Calculated properties

Compound  Symmetry  Functional  Remark  Magnetization M [μB/atom]
ZnNi4O8  C2/m, #12  r2SCAN+U  the magnetic order is undecided  0.2
(H3O)HS2O3Cl4  P2_1, #4  r2SCAN+D4  -  0.0
Lu2BeO4  I4/mmm  HSE06 hybrid DFT  -  0.0
LaMg3  Pm-3m, #221  r2SCAN meta-GGA  -  0.0
CsClO3  R3m, #160  r2SCAN meta-GGA  -  0.0
Fe3TiO6  P-1, #2  r2SCAN+U  -  0.4
Y2Te3  Fddd, #70  r2SCAN+rVV10  -  0.0
LaZn2  P6/mmm, #191  r2SCAN meta-GGA  -  0.1